Crystal  Case  Method  Remark  Result
acac* → CH₃C(O)CHC(CH₂)O* + H* on the Pt(111) surface  acac: acetylacetonate  r²SCAN+rVV10//rev-vdW-DF2  not checked against measurements  Δ_rE for separately adsorbed species -0.45 eV
OH-terminated amorphous SiO₂ (4.1 OH nm⁻²)  reaction O-H* + SiMe2Cl2 → O-SiMe2Cl* + HCl (SiMe2Cl2 = dichlorodimethylsilane), 1.45 nm² periodic slab model  optB88-vdW//r²SCAN+rVV10  not checked against measurements; one patch of a glass that a learned potential made; the reference surface relaxed to a lower form; the slab has a lower form  reaction energy from the separated reactants to the adsorbed products -0.81 eV; reaction energy between isolated reactants and isolated products -0.49 eV; byproduct desorption energy, E_des 0.31 eV
OH-terminated amorphous HfO₂ (6.7 OH nm⁻²)  reaction O-H* + Hf(NMe2)4 → O-Hf(NMe2)3* + HNMe2 (Hf(NMe2)4 = tetrakis(dimethylamido)hafnium) at a full inhibitor layer of benzenethiol (bound by PhSH + OH* → C6H5S* + H2O; 4.2 per nm²), 1.19 nm² periodic slab model  HSE06-D3(BJ)//r²SCAN+rVV10  not checked against measurements; a surface atom is drawn up, over an unknown barrier; one patch of a glass that a learned potential made; other bonds change too  reaction energy between isolated reactants and isolated products 0.80 eV
otherwise clean GaAs(001)-β2(2×4)  reaction Cl* + H* → HCl(g) (recombinative desorption) at a threefold atom at the trench's edge and the dimer atom that it bears (Ga-Cl and As-H), 2.55 nm² cell  ωB97M-V//r²SCAN+rVV10  not checked against measurements  E_rxn to fully separated products 1.49 eV; pre-desorption reaction energy (to adsorbed products) 1.14 eV; E_des (product) 0.35 eV
CH₃C(CH)N(ads) → CH₃CN(ads) + CH(ads) on Mo(110)  -  r²SCAN+rVV10//rev-vdW-DF2  not checked against measurements  Δ_rE for separately adsorbed species -0.81 eV
bond scission in SiBr₂I* yielding SiBrI* + Br* on hexagonal MoSi₂(10-11) terminated by Si atoms  -  RPBE//rev-vdW-DF2  not checked against measurements; the surface itself rearranges  Δ_rE for separately adsorbed species -0.71 eV
hydroxylated m-ZrO₂(-111) with 4.5 bridging OH/nm²  reaction O-H* + Ru(EtCp)2 → O-Ru(EtCp)* + EtCpH (Ru(EtCp)2 = bis(ethylcyclopentadienyl)ruthenium) at a full inhibitor layer of aniline (bound by aniline + OH* → C6H6N* + H2O; 2.3 per nm²), less one molecule per cell,, 1.33 nm² periodic slab model  rev-vdW-DF2//r²SCAN+rVV10  not checked against measurements  reaction energy from the separated reactants to the adsorbed products 0.68 eV
CH₃CHCH₂* → CH₂CHCH₂* + H* on Rh(111)  -  optB88-vdW//rev-vdW-DF2  not checked against measurements  Δ_rE for separately adsorbed species -0.31 eV
N₂H₄(ads) → NH₂NH(ads) + H(ads) on acetylacetonate-covered Ru(0001) (2.5 ligands/nm²)  1.59 nm² cell, acac: acetylacetonate  r²SCAN+rVV10//rev-vdW-DF2  not checked against measurements  Δ_rE for separately adsorbed species 0.46 eV
non-crystalline Al₂O₃  reaction Al-O + H2O → Al-OH + H-O of one molecule with one Al-O bond, lowest value found among bonds of this type  PBE0-D3(BJ) on r²SCAN+rVV10 geometries  the same calculation in r2SCAN+rVV10 missed its lab check on reaction energies; a learned potential made the glass; the search is unsure in glasses with a metal; the attacked bond doesn't fully break; includes a lasting rearrangement of the glass  reaction energy ΔE referenced to the isolated molecule and the bare glass, negative if favorable -1.01 eV
SiH₂Cl₂* dissociation to SiH₂Cl* + Cl* on the NiSi(111) surface exposing both Ni and Si  -  r²SCAN+rVV10//rev-vdW-DF2  not checked against measurements  Δ_rE for separately adsorbed species -1.51 eV
pristine Cu(111)  reaction BuPO3H2 → C4H10O3P* + H* (by C-H scission; BuPO3H2 = butylphosphonic acid), 1.48 nm² periodic slab model  rev-vdW-DF2//r²SCAN+rVV10  not checked against measurements  reaction energy to the adsorbed products relative to the separated reactants (annealed surface) -0.22 eV
CH₃CH₂CH₂* → CH₃CH₂CH* + H* on Co(0001)  -  optB88-vdW//rev-vdW-DF2  not checked against measurements  Δ_rE for separately adsorbed species -0.13 eV
amorphous MoO3 with 4.1 OH per nm² (a model of molybdenum's native oxide)  reaction O-H* + HfCl4 → O-HfCl3* + HCl at a full inhibitor layer of acetic acid (bound by AcOH + OH* → C2H3O2* + H2O; 4.1 per nm²), less one molecule per cell,, 1.46 nm² cell  rev-vdW-DF2//r²SCAN+rVV10  not checked against measurements; a structure isn't fully relaxed; one patch of a glass that a learned potential made; the reference layer relaxed to a lower form  reaction energy between isolated reactants and isolated products -0.60 eV
dissociation of adsorbed N(CH₃)₂ into adsorbed CH₃NCH₂ and an adsorbed H atom on Si-terminated MnP-type RhSi(011) (axes b < a < c)  -  rev-vdW-DF2  not checked against measurements  Δ_rE for separately adsorbed species 0.55 eV
the reaction Sc(acac)* → Sc* + acac* on Al/Sc-terminated Al3Sc(111)  acac: acetylacetonate  r²SCAN+rVV10//rev-vdW-DF2  this method puts whole depositions too far uphill  Δ_rE for separately adsorbed species 1.44 eV
Ge(111) with a single hydrogen atom chemisorbed on each first-layer germanium atom  etch step (*Ge)GeH3 + H(g) → *Ge• + GeH4(g) (H• breaking the last Ge-Ge back bond; once the site has reacted with 2 H2), lateral cell size: 1.25 nm²  HSE06-D3(BJ)//r²SCAN+rVV10  not checked against measurements; may include the relief of strain in an etched pit  ΔE_rxn with reactants and products at infinite separation -1.52 eV; final-state energy relative to the separated reactants (products still adsorbed) -1.88 eV; energy required to desorb the volatile reaction product 0.36 eV
hydrogenated amorphous silicon carbonitride (SiCN:H) with 39% H (modelled as Si36N22C28H54)  reaction Si-H + HCl → Si-Cl + H2 of one molecule with one Si-H bond, lowest found in a search over such bonds  PBE0-D3(BJ) on r²SCAN+rVV10 geometries  the same calculation in r2SCAN+rVV10 missed its lab check on reaction energies; the glass is a bond-switching model  reaction energy (relative to the gas-phase molecule and pristine glass, by-product in the gas phase, negative if exothermic) -1.19 eV
H transfer from adsorbed CH₂NH to the Si/Ti-terminated C54-TiSi₂(131) surface (unit cell with a < b < c) to give CH₂N* and H*  -  optB88-vdW//rev-vdW-DF2  not checked against measurements  Δ_rE for separately adsorbed species -0.26 eV
Si(110) with a single hydrogen atom chemisorbed on each first-layer silicon atom  etch step (*Si)(*SiH)2SiH + H(g) → (*SiH)2SiH2 + *Si• (H• breaking the Si-Si back bond), lateral cell size: 1.25 nm²  rev-vdW-DF2//r²SCAN+rVV10  not checked against measurements  ΔE (separated reactants → product) -1.03 eV
non-crystalline Si₃N₄ with 4.3 surface NH₂ and 4.3 surface NH per square nanometer  reaction [C5H7O2]* + Ru(C6H6)(chd) → [C5H7O2]Ru(C6H6)* + chd (Ru(C6H6)(chd) = (benzene)(1,3-cyclohexadiene)ruthenium) at a full inhibitor layer of acetylacetone (enol) (bound by Hacac + NH2* → C5H7O2* + NH3; 3.4 per nm²), 1.16 nm² periodic slab model  r²SCAN+rVV10  not checked against measurements; its edge-sharing tetrahedra may be unusually reactive; one patch of a glass that a learned potential made; the slab has a lower form  reaction energy between isolated reactants and isolated products 2.78 eV
W(110) with a terrace F coverage of 8.0 nm⁻²  etch step *WOF + *F → WOF2(g) (the W is an adatom, and takes F from the terrace), in-plane supercell area: 1.13 nm2  RPBE//r²SCAN+rVV10  not checked against measurements; a structure isn't fully relaxed; its electronic state is in doubt; other bonds change too; the open-shell product is less sure  energy of reaction with the products at infinite separation 2.71 eV; energy to desorb the gaseous product from its lowest-energy adsorbed form found 2.61 eV
Cu₂O(100) with 5.6×10¹⁴ cm⁻² bridging OH (copper native oxide model)  reaction [C2H5O]* + HfCl4 → Cl* + [C2H5O]HfCl3 at a full inhibitor layer of ethanol (bound by EtOH + OH* → C2H5O* + H2O; 5.6 per nm²), less one molecule per cell,, 1.43 nm² periodic slab model  HSE06-D3(BJ)//r²SCAN+rVV10  not checked against measurements; in the adsorbed product the ligand only bridges to the surface; other bonds change too  reaction energy from the separated reactants to the adsorbed products -0.47 eV
reaction NbCp(CO)4* → Nb(cyclo[CCHCHCHCH])(CO)4* + H* on Si-terminated NbSi2(10-12)  -  r²SCAN+rVV10//rev-vdW-DF2  this method puts whole depositions too far uphill; the surface itself rearranges  Δ_rE for separately adsorbed species -0.35 eV